Simulation summary

With HSE06, we obtain for Mg2Zn3S2Se3 (space group #44) ((010) in-plane biaxial strain of -1%) a computed bandgap of 2.98 eV.
Calculations on AlO (space group #44) ((010) in-plane biaxial strain of -3%) with HSE06 yield a computed bandgap of 2.96 eV.
Calculations on C18H14O2Se2 (space group #2) with r2SCAN+rVV10 yield a computed bandgap of 0.74 eV.
With HSE06, we obtain for MgSn2Bi2 (space group Cmc21) a computed bandgap of 0.00 eV.
Calculations on Rb2NaHoF6 (space group I4/m) with HSE06 yield a computed bandgap of 7.65 eV.
With GW (G0W0@r2SCAN), we obtain for a 2D sheet of Sn2SeTe a computed bandgap of 1.05 eV.
Calculations on GaAl4As4Sb (space group Imm2) (+1.5% biaxial strain in the (001) plane, other dimensions held) with LC-ωPBE (remark: doubtful: the k-mesh, or the interpolation on it, may be too coarse) yield a computed bandgap of 7.17 eV.
Calculations on HfPdSb (space group #189) ((0001) in-plane biaxial strain of +1%) with r²SCAN yield a computed bandgap of 0.00 eV.
Calculations on YLuAu6 (space group #25) with optB86b-vdW yield a computed bandgap of 0.00 eV.
With HSE06, we obtain for NbB2 (space group #166) (at the lattice parameters of MoB2) a computed bandgap of 0.00 eV. Measurements on unstrained NbB2 (AlB2 type, P6/mmm) find a band gap of 0 eV (a metal, no gap).
Calculations on Co2AuAl4 (space group Imm2) with OFR2 yield a computed bandgap of 0.00 eV.
Calculations on SbIn3S4Te2 (space group #8) (uniaxially strained by -0.8% along [001]) with HSE06 yield a computed bandgap of 2.29 eV.
With PBEsol+DMFT, we obtain for Ba3NiO4 (space group R-3c) (+2% uniaxial strain along [0001], other dimensions held) a computed bandgap of 3.14 eV.
Calculations on La2VNiO6 (space group #148) ((0001) in-plane biaxial strain of +0.5%) with HSE06 (remark: not the ground state) yield a computed bandgap of 2.77 eV.
With SCAN+rVV10, we obtain for GeSn2Zn3O6 (space group #99) (external pressure of 3 GPa) a computed bandgap of 1.72 eV.
Calculations on Pb6S5Se (space group #12) (uniaxially strained by -1.6% along [100]) with HSE06 yield a computed bandgap of 0.69 eV.
With HSE06, we obtain for PdIrNi2Ge2 (space group #187) a computed bandgap of 0.00 eV.
Calculations on BaAg2GeSe3S (space group #8) ((010) in-plane biaxial strain of +0.75%) with optB88-vdW (remark: doubtful: the gap is so narrow that the bands may be crossed or inverted) yield a computed bandgap of 0.14 eV.
Calculations on InGaAl3Sb5 (space group #8) with r2SCAN+rVV10 yield a computed bandgap of 1.02 eV.
With TM, we obtain for octahydridosilsesquioxane (Si2O3H2) (space group R-3) a computed bandgap of 6.16 eV.
Calculations on Gd3Pb7 (space group #65) (at the lattice parameters of Gd3Sn7) with HSE06 yield a computed bandgap of 0.00 eV.
Calculations on Li2BaGeSTeSe2 (space group #8) with HSEsol yield a computed bandgap of 1.89 eV.
Calculations on LiZn2ScO4 (space group I-42m) (on the lattice of LiZn2GaO4) with OFR2 yield a computed bandgap of 2.78 eV.
With HSE06, we obtain for BaMgAg2Al (space group #119) (uniaxially strained by +1% along [110]) a computed bandgap of 0.00 eV.